Relaxed structures from a DFT study of these cases:
- H2O adsorbed on a full inhibitor layer of pivalic acid (bound by tBuCOOH + OH* → C5H9O2* + H2O; 3.3 per nm²) on amorphous HfO2 with 6.7 OH per nm²
- the reaction C5H9O2* + H2O → tBuCOOH + OH* at a full inhibitor layer of pivalic acid (bound by tBuCOOH + OH* → C5H9O2* + H2O; 3.3 per nm²) on amorphous HfO2 with 6.7 OH per nm²

They can include metastable forms and reference structures, such as a clean host or a free molecule. Learned potentials proposed many of the starting structures, and made any amorphous part.

A slab (C20H48Hf28O68), relaxed in r2SCAN+rVV10 with the first 49 atoms held:
164
Lattice="11.0452 0 0 -0.3012 10.8186 0 0 0 32.5" pbc="T T F"
H 3.936 6.808 6
O 4.147 7.473 6.655
H 0.503 1.544 7.021
H 2.618 3.776 7.005
O 1.034 0.885 7.479
O 1.971 3.436 7.627
H 6.892 8.544 7.691
O 1.544 9.102 7.869
O 9.528 8.735 8.066
Hf 3.057 7.979 8.209
H 4.377 10.627 8.22
O 2.018 6.307 8.3
O 4.565 9.685 8.312
O 6.901 8.257 8.61
Hf -0.088 9.996 8.559
O 10.165 4.413 8.75
Hf 2.333 1.742 8.914
O 4.261 1.958 8.916
Hf 1.026 4.792 8.981
H 6.879 6.044 8.958
O 9.872 0.572 9.287
O 6.962 5.309 9.578
O 7.571 2.533 9.751
Hf 8.725 8.243 9.782
O 1.72 0.124 9.932
Hf 5.617 9.168 10.042
O 1.548 3.061 10.13
Hf 8.717 4.309 10.109
O 3.958 7.954 10.117
Hf 5.618 2.347 10.356
O 9.403 6.454 10.389
O 10.53 9.066 10.431
O 5.564 0.263 10.567
Hf 8.797 1.012 10.78
O 7.66 9.826 10.836
O 0.983 5.385 10.872
O 5.046 4.194 10.951
O 6.887 7.56 10.973
O 9.74 2.813 11.216
Hf 6.206 5.764 11.69
O 1.466 8.172 11.661
Hf 0.733 10.249 11.7
Hf -0.152 6.857 11.828
Hf 0.517 3.438 11.92
O 7.726 4.499 11.956
O 4.279 2.079 12.061
O 6.846 1.814 12.203
Hf 3.387 7.977 12.179
O 5.192 9.052 12.168
O 10.013 0.185 12.233
O 1.041 1.504 12.384
O 4.18 6.155 12.363
O 10.266 5.024 12.574
O 2.834 10.2 12.644
Hf 5.15 0.321 12.708
Hf 4.033 3.974 12.789
O 9.392 8.12 12.751
Hf 7.353 8.703 12.76
O 2.037 4.125 13.164
O 6.783 6.866 13.461
Hf 7.414 3.163 13.589
O 5.787 4.342 13.591
O 6.651 10.446 13.557
O 0.455 9.92 13.709
O 0.385 6.832 13.855
Hf 10.775 1.062 13.989
O -0.047 3.134 14.201
O 8.84 1.726 14.251
O 3.004 8.113 14.273
Hf 10.238 5.107 14.549
O 3.803 2.852 14.575
Hf 10.114 8.597 14.69
O 4.387 0.228 14.783
O 8.272 4.719 14.768
Hf 2.229 10.08 14.751
O 7.932 8.695 14.871
O 6.51 1.854 15.059
Hf 1.89 3.347 15.067
Hf 7.927 0.169 15.243
O 1.571 1.209 15.175
O 3.248 5.356 15.243
H 4.957 6.888 15.158
Hf 1.808 6.839 15.348
O 9.62 10.505 15.329
Hf 7.506 6.633 15.365
O 9.543 6.805 15.537
H 5.057 10.088 15.685
O 0.781 4.999 15.81
O 0.842 8.589 15.789
Hf 4.808 1.969 16.031
O 5.453 6.743 15.983
O 5.855 9.94 16.271
H 5.909 9.002 16.51
O 5.544 3.894 16.733
O 3.008 3.43 16.934
H 6.489 4.053 16.879
O 2.806 9.753 16.926
Hf 4.138 5.35 17.008
O 8.083 0.772 17.273
O 7.649 5.462 17.262
O 2.727 6.942 17.255
O 3.589 1.005 17.524
O 7.755 7.627 17.471
H 2.828 7.862 17.541
C 2.729 10.719 17.737
O 6.074 1.557 17.833
H 2.753 3.072 17.792
C 8.001 6.485 17.944
H 10.309 5.102 18.038
H 0.094 9.963 18.041
C 7.195 1.094 18.128
H 10.64 6.834 18.072
H 1.088 8.613 18.561
H 1.069 1.559 18.746
C 10.272 5.994 18.664
C 0.76 9.616 18.834
O 5.056 6.37 18.861
C 1.938 10.568 19.034
O 3.573 4.782 19.066
H 7.22 9.472 19.067
H 9.536 0.202 19.227
C 8.847 6.261 19.184
H 8.371 4.152 19.279
C 1.732 1.118 19.495
H -0.101 5.851 19.515
H 9.202 8.365 19.544
H 5.618 10.077 19.487
C 7.477 0.775 19.589
C 4.3 5.682 19.607
H 2.557 1.806 19.69
H 3.351 9.059 19.729
C 6.678 10.144 19.731
H 9.349 1.866 19.788
H 0.196 9.552 19.767
C 8.97 0.847 19.897
C 8.335 5.028 19.926
C 8.856 7.486 20.086
C 2.9 9.99 20.081
H 7.302 5.168 20.249
H 5.616 1.66 20.277
H 3.698 10.695 20.316
H 1.158 1.002 20.417
H 7.012 2.724 20.429
C 6.679 1.689 20.516
H 7.86 7.699 20.473
H 8.952 4.838 20.808
H 2.391 7.138 20.83
H 6.819 9.812 20.763
H 9.149 0.527 20.927
H 9.528 7.311 20.931
H 4.88 7.962 21.046
H 2.349 9.774 21
H 2.056 5.421 21.079
C 4.176 5.904 21.102
C 2.702 6.246 21.377
H 6.135 6.783 21.413
H 3.905 3.774 21.458
H 6.817 1.371 21.553
C 5.086 7.031 21.575
H 5.576 4.321 21.652
C 4.531 4.592 21.815
H 2.567 6.434 22.445
H 4.937 7.198 22.644
H 4.375 4.71 22.89

A slab (C20H48Hf28O68), relaxed in r2SCAN+rVV10 with the first 49 atoms held:
164
Lattice="11.0452 0 0 -0.3012 10.8186 0 0 0 32.5" pbc="T T F"
H 3.936 6.808 6
O 4.147 7.473 6.655
H 0.503 1.544 7.021
H 2.618 3.776 7.005
O 1.034 0.885 7.479
O 1.971 3.436 7.627
H 6.892 8.544 7.691
O 1.544 9.102 7.869
O 9.528 8.735 8.066
Hf 3.057 7.979 8.209
H 4.377 10.627 8.22
O 2.018 6.307 8.3
O 4.565 9.685 8.312
O 6.901 8.257 8.61
Hf -0.088 9.996 8.559
O 10.165 4.413 8.75
Hf 2.333 1.742 8.914
O 4.261 1.958 8.916
Hf 1.026 4.792 8.981
H 6.879 6.044 8.958
O 9.872 0.572 9.287
O 6.962 5.309 9.578
O 7.571 2.533 9.751
Hf 8.725 8.243 9.782
O 1.72 0.124 9.932
Hf 5.617 9.168 10.042
O 1.548 3.061 10.13
Hf 8.717 4.309 10.109
O 3.958 7.954 10.117
Hf 5.618 2.347 10.356
O 9.403 6.454 10.389
O 10.53 9.066 10.431
O 5.564 0.263 10.567
Hf 8.797 1.012 10.78
O 7.66 9.826 10.836
O 0.983 5.385 10.872
O 5.046 4.194 10.951
O 6.887 7.56 10.973
O 9.74 2.813 11.216
Hf 6.206 5.764 11.69
O 1.466 8.172 11.661
Hf 0.733 10.249 11.7
Hf -0.152 6.857 11.828
Hf 0.517 3.438 11.92
O 7.726 4.499 11.956
O 4.279 2.079 12.061
O 6.846 1.814 12.203
Hf 3.387 7.977 12.179
O 5.192 9.052 12.168
O 10.029 0.186 12.233
O 4.18 6.148 12.35
O 1.061 1.501 12.373
O 10.265 5.027 12.58
O 2.829 10.174 12.624
Hf 5.161 0.304 12.68
Hf 4.011 3.964 12.755
O 9.396 8.131 12.758
Hf 7.363 8.7 12.781
O 2.04 4.116 13.134
O 6.813 6.893 13.505
Hf 7.454 3.188 13.587
O 5.772 4.359 13.571
O 6.64 10.459 13.576
O 0.472 9.908 13.716
O 0.391 6.845 13.867
Hf 10.82 1.067 13.983
O 8.866 1.742 14.188
O -0.038 3.136 14.192
O 3.032 8.085 14.298
O 3.825 2.846 14.568
Hf 10.175 5.134 14.562
O 4.411 0.172 14.706
Hf 10.119 8.611 14.702
Hf 2.245 10.058 14.744
O 8.251 4.687 14.791
H 5.63 5.109 14.879
O 7.963 8.817 14.895
O 1.627 1.198 15.15
O 6.542 1.94 15.07
Hf 1.865 3.377 15.059
Hf 7.973 0.239 15.19
O 3.154 5.213 15.248
O 9.664 10.556 15.341
Hf 1.817 6.807 15.373
H 4.794 8.087 15.435
Hf 7.407 6.778 15.514
O 9.47 6.837 15.495
O 0.718 5.002 15.821
O 5.702 5.596 15.773
O 0.845 8.554 15.83
Hf 4.768 1.791 15.892
O 5.565 8.118 16.032
H 5.641 9.024 16.378
O 2.913 3.276 16.932
O 2.832 9.824 16.877
O 6.163 10.744 16.896
Hf 4.154 5.055 16.987
H 6.391 3.651 17.064
O 5.474 3.369 17.19
O 2.892 6.78 17.202
O 8.316 1.011 17.293
O 7.864 5.543 17.36
O 7.881 7.711 17.579
O 3.853 0.949 17.658
H 0.213 10.451 17.683
C 7.3 0.44 17.753
H 2.72 2.892 17.793
H 3.02 7.547 17.766
C 2.864 10.71 17.77
C 8.205 6.565 18.024
H 10.832 6.96 18.03
H 10.546 5.219 18.06
H 0.911 1.278 18.195
C 0.884 0.233 18.516
H 1.419 8.508 18.603
C 10.515 6.126 18.662
O 5.087 6.098 18.777
C 1.968 10.566 18.992
O 3.52 4.609 19.088
H 4.958 9.96 19.085
C 7.066 0.339 19.245
C 9.108 6.377 19.232
H 6.436 9.005 19.198
H 0.183 0.155 19.349
H 5.359 1.725 19.283
H 8.671 4.26 19.381
C 1.861 9.1 19.405
H 6.932 2.501 19.495
H 0.185 6.025 19.484
H 8.716 10.264 19.546
C 4.329 5.46 19.573
H 9.574 8.454 19.561
C 5.94 9.91 19.556
C 6.345 1.61 19.727
H 2.842 8.689 19.667
H 8.987 1.195 19.779
C 8.43 0.272 19.935
H 2.827 1.66 19.884
C 8.654 5.145 20.017
C 9.142 7.619 20.111
C 2.746 0.607 20.16
H 1.218 9.011 20.284
H 7.637 5.274 20.392
H 8.146 7.912 20.449
H 3.722 0.281 20.526
H 5.802 9.834 20.637
H 6.236 1.544 20.813
H 9.32 4.982 20.868
H 8.284 0.124 21.008
H 2.029 0.525 20.98
H 9.764 7.43 20.99
H 4.739 7.8 21.02
C 4.349 5.671 21.076
H 2.434 6.715 21.098
H 6.196 6.817 21.075
H 2.304 4.964 21.303
H 4.354 3.524 21.424
H 5.972 4.237 21.38
C 5.175 6.896 21.446
C 2.901 5.84 21.555
C 4.942 4.4 21.702
H 5.205 7.008 22.532
H 2.891 5.976 22.639
H 4.935 4.495 22.791

A slab (C20H46Hf28O67), relaxed in r2SCAN+rVV10 with the first 49 atoms held:
161
Lattice="11.0452 0 0 -0.3012 10.8186 0 0 0 32.5" pbc="T T F"
H 3.936 6.808 6
O 4.147 7.473 6.655
H 0.503 1.544 7.021
H 2.618 3.776 7.005
O 1.034 0.885 7.479
O 1.971 3.436 7.627
H 6.892 8.544 7.691
O 1.544 9.102 7.869
O 9.528 8.735 8.066
Hf 3.057 7.979 8.209
H 4.377 10.627 8.22
O 2.018 6.307 8.3
O 4.565 9.685 8.312
O 6.901 8.257 8.61
Hf -0.088 9.996 8.559
O 10.165 4.413 8.75
Hf 2.333 1.742 8.914
O 4.261 1.958 8.916
Hf 1.026 4.792 8.981
H 6.879 6.044 8.958
O 9.872 0.572 9.287
O 6.962 5.309 9.578
O 7.571 2.533 9.751
Hf 8.725 8.243 9.782
O 1.72 0.124 9.932
Hf 5.617 9.168 10.042
O 1.548 3.061 10.13
Hf 8.717 4.309 10.109
O 3.958 7.954 10.117
Hf 5.618 2.347 10.356
O 9.403 6.454 10.389
O 10.53 9.066 10.431
O 5.564 0.263 10.567
Hf 8.797 1.012 10.78
O 7.66 9.826 10.836
O 0.983 5.385 10.872
O 5.046 4.194 10.951
O 6.887 7.56 10.973
O 9.74 2.813 11.216
Hf 6.206 5.764 11.69
O 1.466 8.172 11.661
Hf 0.733 10.249 11.7
Hf -0.152 6.857 11.828
Hf 0.517 3.438 11.92
O 7.726 4.499 11.956
O 4.279 2.079 12.061
O 6.846 1.814 12.203
Hf 3.387 7.977 12.179
O 5.192 9.052 12.168
O 10.017 0.185 12.231
O 1.041 1.501 12.368
O 4.191 6.148 12.369
O 10.271 5.027 12.57
O 2.823 10.178 12.592
Hf 5.146 0.297 12.662
Hf 4.041 3.966 12.813
O 9.382 8.122 12.777
Hf 7.353 8.701 12.776
O 2.051 4.067 13.162
O 6.79 6.87 13.464
Hf 7.453 3.191 13.564
O 5.797 4.323 13.609
O 6.645 10.451 13.574
O 0.465 9.917 13.715
O 0.377 6.851 13.872
Hf 10.816 1.075 13.983
O 8.872 1.736 14.215
O -0.045 3.153 14.218
O 2.988 8.103 14.277
Hf 10.238 5.138 14.55
O 4.404 0.184 14.653
O 3.827 2.84 14.685
O 8.277 4.743 14.75
Hf 10.109 8.598 14.716
Hf 2.236 10.055 14.737
O 7.9 8.72 14.918
O 1.597 1.239 15.148
O 6.62 1.942 15.094
Hf 1.88 3.381 15.115
H 4.932 6.799 15.111
Hf 7.952 0.227 15.197
O 3.196 5.301 15.161
O 9.631 10.523 15.305
Hf 7.492 6.63 15.384
Hf 1.803 6.842 15.41
O 9.528 6.819 15.578
O 0.746 5.04 15.817
O 0.844 8.596 15.813
Hf 4.86 1.707 15.89
O 5.435 6.53 15.899
O 6.214 0.019 16.851
Hf 4.165 5.178 16.904
O 2.675 10.112 16.877
O 5.409 3.481 17.035
O 2.694 3.651 17.128
H 6.343 3.73 17.135
O 7.445 5.319 17.206
O 2.778 6.75 17.249
H 0.24 0.497 17.439
O 8.265 0.546 17.375
O 7.636 7.462 17.541
O 3.647 1.248 17.648
C 2.903 0.207 17.729
H 2.9 2.884 17.686
C 7.122 0.183 17.756
C 7.763 6.287 17.983
H 0.904 1.988 18.145
H 2.88 7.259 18.078
H 0.794 9.052 18.198
C 0.658 0.942 18.343
H 10.396 5.939 18.453
C 1.879 0.145 18.851
H 8.877 3.92 18.856
O 4.547 5.518 18.91
H 5.937 8.678 18.881
H 4.596 9.81 18.865
H 9.891 7.54 19.01
H 10.936 0.916 19.12
C 1.15 9.522 19.116
C 9.849 6.474 19.234
C 6.531 10.747 19.215
H 5.283 1.474 19.291
C 8.392 5.991 19.33
C 5.546 9.584 19.346
H 1.97 8.931 19.523
H 8.395 9.65 19.452
H 7.305 4.149 19.634
C 8.34 4.493 19.615
H 6.91 2.053 19.698
C 6.217 1.216 19.789
O 3.502 7.276 19.791
H 0.338 9.526 19.849
H 8.79 0.525 19.934
C 3.934 6.13 19.886
C 7.849 10.461 19.936
H 2.704 1.833 19.968
C 2.426 0.79 20.125
H 2.061 4.27 20.109
H 10.351 6.296 20.188
H 7.689 7.828 20.257
H 4.514 3.462 20.352
C 7.652 6.756 20.429
H 5.354 9.378 20.401
H 3.302 0.253 20.495
H 6.604 6.454 20.477
H 8.791 4.289 20.589
H 1.656 0.757 20.899
H 6.007 1.061 20.85
C 2.22 4.845 21.026
H 1.552 5.707 21.008
H 7.642 10.184 20.972
C 4.601 4.089 21.239
C 3.684 5.305 21.151
H 5.648 4.386 21.336
H 8.118 6.543 21.394
H 1.958 4.212 21.877
H 4.336 3.491 22.114
H 3.202 7.071 22.314
C 3.842 6.192 22.385
H 4.876 6.53 22.494
H 3.573 5.63 23.282

A slab (C15H38Hf28O66), relaxed in r2SCAN+rVV10 with the first 49 atoms held:
147
Lattice="11.0452 0 0 -0.3012 10.8186 0 0 0 32.5" pbc="T T F"
H 3.936 6.808 6
O 4.147 7.473 6.655
H 0.503 1.544 7.021
H 2.618 3.776 7.005
O 1.034 0.885 7.479
O 1.971 3.436 7.627
H 6.892 8.544 7.691
O 1.544 9.102 7.869
O 9.528 8.735 8.066
Hf 3.057 7.979 8.209
H 4.377 10.627 8.22
O 2.018 6.307 8.3
O 4.565 9.685 8.312
O 6.901 8.257 8.61
Hf -0.088 9.996 8.559
O 10.165 4.413 8.75
Hf 2.333 1.742 8.914
O 4.261 1.958 8.916
Hf 1.026 4.792 8.981
H 6.879 6.044 8.958
O 9.872 0.572 9.287
O 6.962 5.309 9.578
O 7.571 2.533 9.751
Hf 8.725 8.243 9.782
O 1.72 0.124 9.932
Hf 5.617 9.168 10.042
O 1.548 3.061 10.13
Hf 8.717 4.309 10.109
O 3.958 7.954 10.117
Hf 5.618 2.347 10.356
O 9.403 6.454 10.389
O 10.53 9.066 10.431
O 5.564 0.263 10.567
Hf 8.797 1.012 10.78
O 7.66 9.826 10.836
O 0.983 5.385 10.872
O 5.046 4.194 10.951
O 6.887 7.56 10.973
O 9.74 2.813 11.216
Hf 6.206 5.764 11.69
O 1.466 8.172 11.661
Hf 0.733 10.249 11.7
Hf -0.152 6.857 11.828
Hf 0.517 3.438 11.92
O 7.726 4.499 11.956
O 4.279 2.079 12.061
O 6.846 1.814 12.203
Hf 3.387 7.977 12.179
O 5.192 9.052 12.168
O 10.023 0.189 12.23
O 1.047 1.504 12.374
O 4.189 6.147 12.376
O 10.272 5.025 12.569
O 2.825 10.183 12.591
Hf 5.15 0.297 12.662
Hf 4.036 3.962 12.805
O 9.38 8.122 12.779
Hf 7.351 8.696 12.781
O 2.047 4.084 13.169
O 6.787 6.866 13.468
Hf 7.451 3.193 13.563
O 5.792 4.322 13.598
O 6.647 10.451 13.575
O 0.467 9.917 13.716
O 0.369 6.852 13.87
Hf 10.823 1.077 13.989
O 8.873 1.735 14.214
O -0.041 3.153 14.224
O 2.974 8.11 14.261
Hf 10.23 5.137 14.55
O 4.404 0.203 14.653
O 3.824 2.854 14.681
O 8.271 4.745 14.736
Hf 10.111 8.597 14.721
Hf 2.244 10.06 14.727
O 7.896 8.718 14.925
H 4.975 6.415 15.026
O 6.622 1.95 15.105
Hf 1.882 3.401 15.128
Hf 7.953 0.228 15.196
O 1.602 1.234 15.165
O 3.182 5.302 15.218
O 9.63 10.523 15.307
Hf 7.486 6.624 15.396
Hf 1.807 6.832 15.38
O 9.525 6.819 15.581
O 0.73 5.04 15.822
O 0.844 8.595 15.823
Hf 4.857 1.736 15.887
O 5.444 6.375 15.878
O 6.22 0.019 16.854
O 2.754 10.025 16.87
Hf 4.143 5.178 17.032
O 5.394 3.478 17.081
O 2.682 3.624 17.16
H 6.326 3.744 17.161
O 7.584 5.282 17.212
O 2.701 6.763 17.276
O 8.274 0.535 17.386
H 0.32 0.05 17.493
O 7.562 7.436 17.538
O 3.648 1.197 17.629
C 2.976 0.114 17.728
H 2.846 2.848 17.717
C 7.125 0.182 17.758
H 2.659 7.452 17.942
C 7.815 6.273 17.977
H 0.782 1.631 18.151
H 1.099 8.787 18.345
C 0.68 0.568 18.384
H 10.472 6.319 18.36
H 9.291 4.094 18.777
O 4.781 5.745 18.811
H 4.593 9.838 18.844
H 5.935 8.698 18.887
C 1.708 10.789 18.892
H 9.76 7.818 18.967
H 10.975 0.464 19.17
C 9.885 6.754 19.173
C 1.487 9.313 19.218
C 6.522 10.762 19.22
H 5.294 1.516 19.283
C 8.519 6.059 19.305
C 5.53 9.602 19.346
H 4.688 6.529 19.351
H 8.352 9.621 19.493
H 7.741 4.069 19.626
C 8.709 4.568 19.567
H 2.418 8.843 19.557
H 6.93 2.067 19.679
C 6.222 1.244 19.782
H 8.788 0.505 19.939
H 2.635 1.794 19.915
H 0.761 9.223 20.028
C 7.827 10.457 19.956
C 2.487 0.734 20.125
H 10.445 6.637 20.105
H 7.512 7.74 20.25
C 7.707 6.687 20.44
H 5.326 9.411 20.404
H 3.426 0.329 20.506
H 9.228 4.426 20.518
H 6.753 6.169 20.559
H 6.016 1.105 20.846
H 1.735 0.647 20.913
H 7.608 10.206 20.996
H 8.266 6.604 21.375
